Simulation summary

r2SCAN + Kubo-Greenwood on PBEsol geometries run on Si2 V1 (space group P6222, #180), random distribution of silicon vacancies, 12.2 per 100 lattice sites, i.e. 18% of the Si sublattice, ferromagnetic initialization, static lattice, directionally averaged (remark: the host has few or slow carriers, so it may be off severalfold; some moments ended antiparallel, which may not be the lowest order; the lattice partly rebuilt itself on relaxing; a cell changed shape, which a film might not allow; this functional tends to overestimate metals' moments) finished: spin-resolved residual resistivity for spin aligned with the starting magnetization = 450 μΩ-cm, ρ0↓ (↓ = spin antiparallel to the starting moments) = 450 μΩ-cm
PBEsol + Kubo-Greenwood run on Ni3Al (space group Pm-3m), antisite disorder, long-range order parameter 0.49, where 1 is ordered and 0 random, begun with parallel moments, atoms at rest, averaged over directions (remark: not checked against measurements; spin-orbit coupling, which is left out, would probably raise it; any ferromagnetism of this host is weak, and may not be real) finished: spin-resolved residual resistivity for spin aligned with the starting magnetization = 120 μΩ-cm, ρ0↓ (↓ = spin antiparallel to the starting moments) = 140 μΩ-cm
LDA + Kubo-Greenwood on PBEsol geometries run on Si1 Ti1 (space group Pnma, #62), chemical (antisite) disorder, Bragg–Williams S = 0.90 (1 perfect order, 0 complete disorder), ferromagnetic initial moments, no thermal vibrations, orientationally averaged (remark: not checked against measurements; may be somewhat high, as the method gives the perfect crystal a resistivity too; the host has few or slow carriers, so it may be off severalfold; relaxed without spin) finished: spin-resolved residual resistivity for spin aligned with the starting magnetization = 340 μΩ-cm, ρ0↓ (↓ = spin antiparallel to the starting moments) = 340 μΩ-cm
LDA + Kubo-Greenwood on PBEsol geometries run on Al1 Ru1 (space group Pm-3m, #221), randomly distributed substitutional Ru on Al sites, 6.1 per 100 lattice sites, i.e. 12% of the Al sublattice, ferromagnetic initialization, static lattice, directionally averaged finished: spin-resolved residual resistivity for spin aligned with the starting magnetization = 100 μΩ-cm, ρ0↓ (↓ = spin antiparallel to the starting moments) = 95 μΩ-cm
r2SCAN + Kubo-Greenwood on PBEsol geometries run on Ni2 Si1 (space group Pnma, #62), random distribution of silicon vacancies, 12.0 per 100 lattice sites, i.e. 36% of the Si sublattice, ferromagnetic initialization, static lattice, directionally averaged (remark: the lattice partly rebuilt itself on relaxing; not fully relaxed; this functional tends to overestimate metals' moments) finished: spin-resolved residual resistivity for spin aligned with the starting magnetization = 200 μΩ-cm, ρ0↓ (↓ = spin antiparallel to the starting moments) = 220 μΩ-cm
r2SCAN + Kubo-Greenwood on PBEsol geometries run on Al1 Ni1 (space group Pm-3m, #221), randomly distributed substitutional Ta on Al sites, 2.8 per 100 lattice sites, i.e. 6% of the Al sublattice, ferromagnetic initialization, static lattice, directionally averaged (remark: this functional tends to overestimate metals' moments) finished: spin-resolved residual resistivity for spin aligned with the starting magnetization = 59 μΩ-cm, ρ0↓ (↓ = spin antiparallel to the starting moments) = 59 μΩ-cm